Computed values

[PBE+D3(BJ)] AuHO in Aem2, -2.4% (100) biaxial strain: energy relative to the unstrained cell = 3.470 meV/atom, mean in-plane stress, positive in tension = -1.664 GPa
[SevenNet-0 (machine-learned potential)] SbNbC2, two-dimensional structure, uniaxially strained in-plane by -2.4%, normal to a shortest lattice vector: energy relative to the unstrained cell = 3.033 meV/atom, uniaxial stress, positive in tension = -1.527 N/m